DFT results

Calculations on Mo2CoPtSi2 in R-3m, No. 166 with PBEsol yield a D(E) averaged from about 0.2 eV below to about 0.2 eV above EF of 0.831 states/eV per atom.
With PBE, we obtain for Ta2CrN3 in Immm, No. 71 a D(E) averaged from about 0.2 eV below to about 0.2 eV above EF of 0.534 states/eV per atom, a DOS spin polarization near EF of 39.09 % and a largest local magnetic moment (spin contribution) of 2.616 Bohr magnetons.
With PBE, we obtain for Ga2Al2N3Sb in Pm (on the lattice of Ga2Al2N3As) a D(E) averaged from about 0.2 eV below to about 0.2 eV above EF of 0.114 states/eV per atom.
With rSCAN, we obtain for Ta2MoRu3Si3 in Amm2 (remark: doubtful: the average over energy may be far from the value at the Fermi level itself, and can even change the other way) a D(E) averaged from about 0.2 eV below to about 0.2 eV above EF of 0.625 states/eV per atom.
Calculations on MnBC in P-6m2 with PBE yield a D(E) averaged from about 0.2 eV below to about 0.2 eV above EF of 0.316 states/eV per atom, a ⟨vF⟩ of 4.722 10⁵ m/s, a DOS spin polarization near EF of -40.80 % and a largest local magnetic moment (spin contribution) of 3.297 Bohr magnetons.
With LDA, we obtain for LiAs (lithium monoarsenide) in P4/mmm, No. 123 a D(E) averaged from about 0.2 eV below to about 0.2 eV above EF of 0.245 states/eV per atom and a ⟨vF⟩ of 13.60 10⁵ m/s.
With optB86b-vdW, we obtain for TaNbP2 in R-3m (on the lattice of TaNbAs2) a D(E) averaged from about 0.2 eV below to about 0.2 eV above EF of 0.894 states/eV per atom.
With r2SCAN, we obtain for Pd3IrPt2Ge3 in Pm, No. 6 (biaxially strained by -3% in the (010) plane) a D(E) averaged from about 0.2 eV below to about 0.2 eV above EF of 0.263 states/eV per atom and a mean in-plane normal stress in the tension-positive convention of -7.335 GPa.
With r2SCAN, we obtain for PdAu in Pm-3m, No. 221 a D(E) averaged from about 0.2 eV below to about 0.2 eV above EF of 0.591 states/eV per atom, a ⟨vF⟩ of 5.076 10⁵ m/s, a VRH shear modulus G of 32.90 GPa, an isotropic Young's modulus in the Voigt–Reuss–Hill (VRH) scheme of 92.51 GPa, a C11 of 171.3 GPa and a C12 of 160.2 GPa.
Calculations on RuPt in P4/mmm, No. 123 (biaxially strained by +1.6% in the (001) plane) with PBEsol yield a D(E) averaged from about 0.2 eV below to about 0.2 eV above EF of 1.372 states/eV per atom, a ⟨vF⟩ of 4.702 10⁵ m/s and a mean in-plane normal stress in the tension-positive convention of 6.862 GPa.
With revTPSS, we obtain for K2ZrWO6 in P4/mmm, No. 123 a D(E) averaged from about 0.2 eV below to about 0.2 eV above EF of 0.094 states/eV per atom.
With PBEsol, we obtain for In2MnGeTe5 in P3m1, No. 156 a D(E) averaged from about 0.2 eV below to about 0.2 eV above EF of 0.391 states/eV per atom, a DOS spin polarization near EF of 15.28 % and a largest local magnetic moment (spin contribution) of 4.244 Bohr magnetons.
Calculations on SrAl2SnO6 in P4/mmm, No. 123 with PBEsol (remark: doubtful) yield a D(E) averaged from about 0.2 eV below to about 0.2 eV above EF of 0.200 states/eV per atom.
Calculations on TaWCo3Cu in R3m (+1% biaxial strain in the (0001) plane, other dimensions held) with PBEsol yield a D(E) averaged from about 0.2 eV below to about 0.2 eV above EF of 1.302 states/eV per atom.
With LDA, we obtain for CsCl-type LaHg a D(E) averaged from about 0.2 eV below to about 0.2 eV above EF of 1.283 states/eV per atom and a ⟨vF⟩ of 3.848 10⁵ m/s.
Calculations on Ti6PtPd in P4/mmm, No. 123 with r2SCAN yield a D(E) averaged from about 0.2 eV below to about 0.2 eV above EF of 1.507 states/eV per atom.
Calculations on PtPdNi2Si4 in Pm, No. 6 (biaxially strained by -2.4% in the (010) plane) with r2SCAN yield a D(E) averaged from about 0.2 eV below to about 0.2 eV above EF of 0.303 states/eV per atom.
Calculations on NaBi2 in Fd-3m, No. 227 with LDA (remark: doubtful) yield a D(E) averaged from about 0.2 eV below to about 0.2 eV above EF of 0.629 states/eV per atom.
With r2SCAN, we obtain for CsRe2P2 in I4/mmm, No. 139 a D(E) averaged from about 0.2 eV below to about 0.2 eV above EF of 0.655 states/eV per atom.
With PBE, we obtain for NbMoRu2 in P4/mmm, No. 123 a D(E) averaged from about 0.2 eV below to about 0.2 eV above EF of 1.099 states/eV per atom.
With LDA, we obtain for Mg3Zr3Tl2 in Amm2, No. 38 a D(E) averaged from about 0.2 eV below to about 0.2 eV above EF of 0.760 states/eV per atom.
With PBE, we obtain for WCrN in P4/nmm, No. 129 a D(E) averaged from about 0.2 eV below to about 0.2 eV above EF of 0.523 states/eV per atom.
With PBEsol, we obtain for PbNbO3 in Pm-3m, No. 221 (biaxially strained by -2.4% in the (001) plane) a D(E) averaged from about 0.2 eV below to about 0.2 eV above EF of 0.379 states/eV per atom, a strain-induced change in total energy of 19.26 meV per atom and a mean in-plane normal stress in the tension-positive convention of -10.32 GPa.
With r2SCAN, we obtain for TaNbCN in Pm, No. 6 (ε = +3% along [100], all other strain components zero) a D(E) averaged from about 0.2 eV below to about 0.2 eV above EF of 0.503 states/eV per atom, a strain-induced change in total energy of 9.436 meV per atom and a uniaxial stress (tension positive) of 7.674 GPa.